DFT results

HSE06 ΔSCF on r²SCAN+rVV10 geometries run on dried amorphous SiO2 surface with strained, exposed Si and a free OH density of 1.4 nm⁻², surface Si atom (bonded to H and 3 O; 1.4 Å below the adsorbate-free surface's top heavy atom) beside reacted SiH3(NMe2) (split into C2H8NSi (on O) and H (on Si)), at a coverage of 0.69/nm² (remark: its lab check passed, but had no case like this; one small patch, and a learned potential made the glass; the surface is metastable, as it has a lower form; other products may be lower) finished: BE(Si 2p3/2) relative to E_vac of the surface prior to adsorption (single-line experimental calibration) = 108.49 eV, Si 2p3/2 CLS relative to the substrate component = -0.36 eV
r²SCAN+rVV10 run on trisilylamine adsorbed on bare monoclinic HfO2(001), coverage 0.95 per nm², intact (remark: the surface is metastable, as it has a lower form; at best metastable, as a reacted form is lower in r2SCAN+rVV10; a bond of the surface opens) finished: energy cost of deforming the surface to its adsorbed geometry = 1.35 eV, E(adsorbate in adsorbed geometry) − E(relaxed free adsorbate) = 2.43 eV, interaction energy of the deformed adsorbate and surface = -5.83 eV, nonlocal dispersion component of E_ads = -0.45 eV